DFT results

Co1 In2 Na3 O6 in C2/m / DFT (LDA) (remark: doubtful) / electron effective mass m*: 3.65 m0
Na3AgO2 in R-3c / PBEsol+U / electron effective mass m*: 0.65 m0
Ge3 N8 Si3 in R-3m / DFT (PBE) / electron effective mass m*: 0.33 m0
Cs2Pb2Br3Cl3 in Fmmm / DFT (PBEsol) / electron effective mass m*: 0.19 m0
Mo1 Se1 Te1 in Pm / PBE+D3(BJ) (remark: doubtful) / electron effective mass m*: 0.61 m0
Al2 As5 In4 P1 in Cm / PW91 / electron effective mass m*: 0.04 m0
Al1 In1 N5 Sc2 Y1 in Imm2 / DFT (PBEsol) / electron effective mass m*: 0.30 m0
Ba2 F2 Ga1 O4 Sc1 in I4/mmm / DFT (LDA) / electron effective mass m*: 0.50 m0
Ge1 Lu1 O7 Si1 Y1 in P1 / DFT (r2SCAN) / electron effective mass m*: 0.46 m0
Hg1 S3 Se1 Sn1 Zn1 in P1 / DFT (PBEsol) / electron effective mass m*: 0.15 m0
Al1 Ga1 In2 O6 in R3 / DFT (r2SCAN) / electron effective mass m*: 0.25 m0
F6 Pb2 Sr1 in P-3m1 / DFT (PBE) (remark: doubtful) / electron effective mass m*: 1.01 m0